Task: estimate the DD-PBE0 on HSE06 geometries result for O-site S paired with Hf-site W in baddeleyite-type hafnium oxide (charge +1, spin 1/2, on the O site with 4 Hf at a mean 2.20 Å, about C1 symmetry, nucleus: W with 6 O at 1.86 to 2.37 Å and 1 S at 2.27 Å, part of the defect and with the most spin) (remark: transition-metal guests' couplings missed their lab check; much of the isotropic part may be the PAW potential's error; the PAW potential made test molecules' isotropic parts too large; the orbital term is left out, and may be large; the isotropic part lacks core polarization).
Answer: isotropic hyperfine parameter a for ¹⁸³W -183 MHz

Q: What does DD-PBE0 on HSE06 geometries give for O-site F paired with Hf-site W in HZO (Pc) (polar orthorhombic phase, Hf and Zr in alternate (001) planes, charge -1, spin 1, on the O site with 2 Hf and 1 Zr at a mean 2.11 Å, about C1 symmetry, nucleus: W with 5 O at 2.05 to 2.25 Å, 1 F at 2.32 Å and 1 Zr at 2.81 Å, part of the defect and with the most spin) (remark: transition-metal guests' couplings missed their lab check; much of the isotropic part may be the PAW potential's error; the PAW potential made test molecules' isotropic parts too large; the orbital term is left out, and may be large; the isotropic part lacks core polarization)?
A: The isotropic hyperfine parameter a for ¹⁸³W is -165 MHz.